formula, symmetry, case, functional, remark, energy of formation [eV]
Sc3SiC, Pm-3m, "neutral oxygen interstitial defect, 40-atom cell, chemical potentials of the pure elements", r2SCAN+D3(BJ), -, -4.5
AlGaCu2Te4, I-42m, "neutral tellurium vacancy, 32-atom cell, chemical potentials of the pure elements", HSE, doubtful: it includes the strain energy of another functional's geometry, 2.9
AgPtRu2, Cm, "neutral ruthenium-on-platinum antisite, 36-atom cell, chemical potentials of the pure elements", PET-OMAD-S (machine-learned potential), -, 0.6
layered antiperovskite Li7O2Br3, -, "neutral oxygen vacancy, 24-atom cell, chemical potentials of the pure elements", MACE-MPA-0 (machine-learned potential), -, 6.2
Bi2Cu2YTe2O4, I4/mmm, "neutral bismuth vacancy, 33-atom cell, chemical potentials of the pure elements", rVV10, -, 4.6
Ta5HfC6, C2/m, "neutral carbon self-interstitial, 36-atom cell, chemical potentials of the pure elements", r²SCAN, -, 5.3
AlRh2Nb, P4/mmm, "neutral aluminum vacancy, 32-atom cell, chemical potentials of the pure elements", DFT-LDA, doubtful: it includes the strain energy of another functional's geometry, 4.1
AlGaN2, P4/nmm, "neutral aluminum vacancy, 32-atom cell, chemical potentials of the pure elements", r²SCAN, -, 7.7
PtNaRbF6, P312, "neutral rubidium self-interstitial, 27-atom cell, chemical potentials of the pure elements", PET-OMat-S (machine-learned potential), -, -2.4
Ni4HfSi2, P42/mnm, "neutral hafnium-on-nickel antisite, 28-atom cell, chemical potentials of the pure elements", r²SCAN, -, 1.0
CuPdHf, P4/nmm, "neutral copper vacancy, 24-atom cell, chemical potentials of the pure elements", r2SCAN+D3(BJ)-ATM, doubtful: it includes the strain energy of another functional's geometry, 1.4
V8TiHfSi6, C2, "neutral silicon vacancy (10-fold site), 32-atom cell, chemical potentials of the pure elements", HSE, doubtful: it includes the strain energy of another functional's geometry, 3.4